First-principles data

C6Cl4F8N2O6 in No. 2
functional: HSE06+D3(BJ)
mean atomic volume: 15 Å3/atom

PbHg2ZnTe4 in I-4
functional: SG4
calculated VBM–CBM gap: 0.4 eV